First-principles data

| crystal | space group | functional | result |
|---|---|---|---|
| Sr2Ni2As2N | No. 12 | r²SCAN | worst-axis ρ0λ 60.5 ×10⁻¹⁶ Ω m² |
| potassium manganese telluride KMnTe2 | No. 119 | r2SCAN+rVV10 | worst-axis ρ0λ 70.6 ×10⁻¹⁶ Ω m²; degree of transport spin polarisation 100 % |
| Ca-Zn-Sn compound CaZn2Sn2 | No. 129 | r²SCAN | worst-axis ρ0λ 141 ×10⁻¹⁶ Ω m² |
| Co5Al | Cmmm | r²SCAN | worst-axis ρ0λ 12.1 ×10⁻¹⁶ Ω m²; degree of transport spin polarisation 56 % |
| VMnRh2 | P4/mmm | r²SCAN | worst-axis ρ0λ 8.21 ×10⁻¹⁶ Ω m²; degree of transport spin polarisation -18 % |
| Ag-In compound Ag5In | No. 38 | r²SCAN | worst-axis ρ0λ 14.3 ×10⁻¹⁶ Ω m² |
| Ir-Pd-Pt compound IrPdPt | No. 156 | r²SCAN | worst-axis ρ0λ 5.27 ×10⁻¹⁶ Ω m² |
| Ti-Pt-Zn-Ga compound TiPt2Zn2Ga | No. 26 | r²SCAN | worst-axis ρ0λ 76.4 ×10⁻¹⁶ Ω m² |